Simulation summary

DFT-PBE predicts that the MnP-type chromium phosphide (001) surface in No. 62 (11.9-Å-thick slab) (remark: doubtful) has a net magnetization of 0.27 μB per atom.
Experiment gives SrRuO3 (orthorhombic) a saturation moment per atom of 0.28 μB (low temperature). SCAN predicts that tetragonal perovskite SRO in No. 140 has a net magnetization of 0.40 μB per atom.
DFT (LDA) predicts that MnRh in Pm-3m has a net magnetization of 1.97 μB per atom.
DFT-PBEsol gives CoPd$_{2}$Ni$_{2}$ in No. 107 a net magnetization of 0.75 μB per atom.
DFT-PBEsol predicts that Rh$_{2}$CoNiTi$_{3}$Al in No. 38 (remark: doubtful) has a net magnetization of 0.14 μB per atom.
DFT-PBEsol predicts that a (110) slab of iron platinum (around 8 angstroms thick, outermost iron swapped out for nickel) has a net magnetization of 1.14 μB per atom.
WC predicts that FeCo$_{2}$Pd$_{3}$ in No. 8 has a net magnetization of 1.27 μB per atom.
revPBE gives TiIrO$_{3}$ in No. 161 a net magnetization of 0.19 μB per atom.